Computed values

SeSnY$_2$ (space group R$\bar{3}$m) by r²SCAN+rVV10 → formation energy -1.47 eV/atom
AgLa$_2$Ni (space group P4/mmm) by r²SCAN → formation energy -0.22 eV/atom
INdS (space group R$\bar{3}$m) by r²SCAN+rVV10 → formation energy -2.09 eV/atom
Li$_2$N$_2$Np (space group P$\bar{3}$m1) by r²SCAN → formation energy -1.10 eV/atom
Ag$_4$SSe$_2$ (space group C2/m) by r²SCAN → formation energy -0.05 eV/atom
La$_2$NiSr (space group C2/m) by r²SCAN → formation energy -0.08 eV/atom
F$_8$Mn$_3$O (space group Cc) by r²SCAN+U → formation energy -2.57 eV/atom
Ir$_3$Ru$_3$V$_2$ (space group Pm) by r²SCAN → formation energy -0.37 eV/atom
Ag$_2$Na$_2$PuSe$_4$ (space group C2/m) by r²SCAN → formation energy -1.07 eV/atom
MnRhAl2 (space group P4/mmm) by r²SCAN → formation energy -0.68 eV/atom
HoMgSn (space group I4/mmm) by r²SCAN → formation energy -0.66 eV/atom
Bi$_2$PbS$_2$Se$_2$ (space group R$\bar{3}$m) by r²SCAN+rVV10 → formation energy -0.51 eV/atom